Calculated properties

formula & system & method & remark & Hf 4f7/2 binding energy shift relative to the substrate peak [eV] \\
\hline
clean m-HfO$_2$(001) & surface Hf atom (bonded to 5 O, and to P of the adsorbate; 0.9 Å below the adsorbate-free surface's top heavy atom) beside intact adsorbed PH3, adsorbate coverage of 0.95 per nm² & PBEsol ΔSCF on r2SCAN+rVV10 geometries & its lab check passed, but had no case like this; the surface is metastable, as it has a lower form; less sure for a transition metal in a compound & -0.03 \\